Simulation summary

O diffusion along the coincidence interface of Rh(111) with N-terminated wurtzite AlN(000-1) (matched at 4:3 surface cells, rotated by 30°, AlN strained by -0.1% and -0.1%) was studied in GGA-PBEsol (remark: the same calculation in r2SCAN missed its lab check; an idealized interface; metastable, as the host can rebuild around the defect), where its interstitial O energy relative to the most stable O site there equals 0.92 eV.